Q: What does GGA-PBEsol give for the (100) face of alpha-ZrSi [Pnma] (thickness t = 6.9 Å)?
A: The mean nearest-neighbour (NN) spacing is 2.548 angstrom, the height difference between the highest and lowest nuclei in the film is 5.364 angstrom and the smallest interatomic separation is 2.425 angstrom.

Task: estimate the GGA-PBEsol result for a neutral gallium-on-arsenic antisite defect (GaAs) (site 2 of 2) in Ga$_{3}$P$_{2}$As [Cm] (vs. pure elements, 36 atoms/cell) (remark: doubtful).
Answer: energy of formation 1.95 eV